Calculated properties

Formula  Space group  measured  Functional  Remark  Heat of formation [eV atom⁻¹]
YAgAl  P-62m  -  OFR2  -  -0.45
ZrAuZn2  F-43m  -  vdW-DF3-opt1  -  -0.37
WPt3In2  P4/mmm  -  PET-OMat-S (machine-learned potential)  -  -0.27
HfZrTiN3  P-6m2  -  optB86b-vdW  doubtful: it includes the strain energy of another functional's geometry  -1.87
TiV5C3  R3  -  DFT-LDA  doubtful: it includes the strain energy of another functional's geometry  -0.52
CaCd5  P6/mmm  -  r2SCAN+SOC  doubtful: it includes the strain energy of another functional's geometry  -0.20
Li3InAl2Se6  I-4  -  GGA-PBEsol  -  -0.99
Zn3AsCl3  Pm  -  WC  -  -0.77
Cs5CuSb2  R-3m  -  PET-OMat-S (machine-learned potential)  -  -0.34
HfNb3C4  Pm-3m  -  GGA-PBEsol  -  -0.75
LaI3  Cmcm  formation enthalpy -669.4 kJ/mol  r2SCAN+D3(BJ)  -  -2.06
ZrTiSb  P4/nmm  -  GGA-PBEsol  -  -0.71
ZnAlAsO  Pca21  -  HSE06 hybrid DFT  -  -1.09
Pt3S4Te2  C2/m  -  optB88-vdW  doubtful: it includes the strain energy of another functional's geometry  -0.40
Al2SiTe  I-42d  -  AM05  doubtful: it includes the strain energy of another functional's geometry  -0.05
KLi2Bi  Pmmn  -  GGA-PBEsol  -  -0.50